GaPaF6 [Fm-3m, No. 225] by r²SCAN → mean Bader basin volume (Ga) 23.5 Å³, mean Bader basin volume (Pa) 16.0 Å³, mean Bader basin volume (F) 18.1 Å³
La2TiPt4Ge3 [P-4m2] by r²SCAN → mean Bader basin volume (La) 21.1 Å³, mean Bader basin volume (Ti) 11.0 Å³, mean Bader basin volume (Pt) 23.7 Å³, mean Bader basin volume (Ge) 15.9 Å³